DFT results

ScIn2VO6 [R3, rhombohedral]
functional: r²SCAN+U
average phonon frequency of the Sc atoms: 282 cm^-1
average phonon frequency of the In atoms: 167 cm^-1
average phonon frequency of the V atoms: 287 cm^-1
average phonon frequency of the O atoms: 418 cm^-1

NH3BH3 [Cmc21]
functional: r²SCAN+rVV10
average phonon frequency of the N atoms: 629 cm^-1
average phonon frequency of the H atoms: 1550 cm^-1
average phonon frequency of the B atoms: 625 cm^-1

alpha-niobium oxyphosphate
functional: DFT (r2SCAN)
average phonon frequency of the Nb atoms: 269 cm^-1
average phonon frequency of the P atoms: 651 cm^-1
average phonon frequency of the O atoms: 504 cm^-1

SrPd4O8 [R-3m, rhombohedral]
functional: DFT (r2SCAN)
first moment of the normalized phonon density of states: 357 cm^-1
Debye temp. (from avg. phonon frequency): 685 K
largest phonon band gap: 0 cm^-1
ZPVE: 66.4 meV per atom
isochoric specific heat capacity (298 K): 0.386 kJ/(kg K)

BaGeB2S6 [P1]
functional: DFT (r2SCAN)
average phonon frequency of the Ba atoms: 72 cm^-1
average phonon frequency of the Ge atoms: 215 cm^-1
average phonon frequency of the B atoms: 572 cm^-1
average phonon frequency of the S atoms: 277 cm^-1

Sr3CaIrO6 [R-3c, rhombohedral]
functional: DFT (r2SCAN)
average phonon frequency of the Sr atoms: 140 cm^-1
average phonon frequency of the Ca atoms: 254 cm^-1
average phonon frequency of the Ir atoms: 188 cm^-1
average phonon frequency of the O atoms: 378 cm^-1

CaSn(H2PO2)6 [R-3]
functional: r²SCAN+rVV10
average phonon frequency of the Ca atoms: 220 cm^-1
average phonon frequency of the Sn atoms: 201 cm^-1
average phonon frequency of the H atoms: 1402 cm^-1
average phonon frequency of the P atoms: 491 cm^-1
average phonon frequency of the O atoms: 463 cm^-1

InHfSbO6 [P-31c, trigonal]
functional: DFT (r2SCAN)
average phonon frequency of the In atoms: 158 cm^-1
average phonon frequency of the Hf atoms: 153 cm^-1
average phonon frequency of the Sb atoms: 241 cm^-1
average phonon frequency of the O atoms: 460 cm^-1

strontium pyroantimonate (Sr2Sb2O7) [Imma, orthorhombic]
functional: DFT (r2SCAN)
average phonon frequency of the Sr atoms: 140 cm^-1
average phonon frequency of the Sb atoms: 241 cm^-1
average phonon frequency of the O atoms: 439 cm^-1

Ta2V2C3 [C2/m]
functional: DFT (r2SCAN)
average phonon frequency of the Ta atoms: 152 cm^-1
average phonon frequency of the V atoms: 290 cm^-1
average phonon frequency of the C atoms: 643 cm^-1

Ca2Zn(BO3)2 [C2/m, monoclinic]
functional: DFT (r2SCAN)
average phonon frequency of the Ca atoms: 198 cm^-1
average phonon frequency of the Zn atoms: 174 cm^-1
average phonon frequency of the B atoms: 904 cm^-1
average phonon frequency of the O atoms: 469 cm^-1

CdInBr3 [Pnma, orthorhombic]
functional: r²SCAN+rVV10
average phonon frequency of the Cd atoms: 93 cm^-1
average phonon frequency of the In atoms: 46 cm^-1
average phonon frequency of the Br atoms: 95 cm^-1